In (110) [I4/mmm] deposited on HoMg (100) [Pm3̄m] was studied in r2SCAN+rVV10, where its ideal work of separation equals 2.35 J/m^2, its minimum distance across the interface d_min equals 3.04 Å and its ΔΦ (In relative to HoMg) equals 1.05 eV.
Au (111) [Fm3̄m] deposited on BaSe₃ (001) [P4̄2₁m], lattice match 2 was studied in r2SCAN+rVV10, where its minimum distance across the interface d_min equals 2.57 Å and its dipole potential step across the interface equals 0.0719 eV.
Within r²SCAN, BAs (001) contacted by Mg is found to have an interface energy E_int of -0.161 J/m^2.
I4/mmm Li2CN2(101) on Pna21 MgGeN2(100) was studied in r2SCAN+rVV10, where its ideal work of separation equals 1.13 J/m^2, its minimum distance across the interface d_min equals 1.82 Å and its dipole potential step across the interface equals -2.55 eV.